DFT results

rev-vdW-DF2 gives TiSeTe in P-6m2 (on the lattice of MoSeTe) a calculated bandgap energy of 0.00 eV.

mBJ predicts that tetragonal Bi1 K1 O6 Zr2 in P4/mmm has a calculated direct gap E<sub>g</sub>,dir of 3.724 eV.

PBEsol predicts that tetragonal Ca1 Na1 Sb1 in P4/nmm has a cell volume per atom of 33.9 Å3/atom.

PBEsol predicts that orthorhombic Nb1 O4 V1 in Cmmm (under biaxial strain of +1% in the (010) plane) has an a-axis lattice constant of 6.636 Å, a length of lattice vector b of 6.633 Å, a lattice parameter c of 2.981 Å, a D<sub>calc</sub> of 5.261 g cm⁻³, a mean nearest-neighbor separation of 1.982 Å and a shortest V–neighbor distance in the first coordination shell of 1.974 Å.